{"compound": "cubic diamond (C)", "system": "substitutional molybdenum, defect charge +1, spin magnetic moment 1 μB", "method": "GGA-PBEsol", "remark": "rough, as its electronic state depends on the k-points", "interatomic separation r(Mo-C) for the 4 C atoms closest to Mo [Å]": 1.85}